Simulation summary

HLE16 gives a Pt_Ni[0] center (site 2 of 3) in PtNi3O6 (space group R3, No. 146) (40-atom cell) (remark: doubtful) a net spin moment of the cell of 0.003 μB and a largest spin moment on one atom of 1.411 μB.
WC gives an Au_Mn center in MnAl (manganese aluminum) (space group Pm-3m, No. 221) (1 in 16) (remark: doubtful: the result may owe much to the strain of another method's geometry) a net spin moment of the cell of 39.07 μB and a largest spin moment on one atom of 2.734 μB.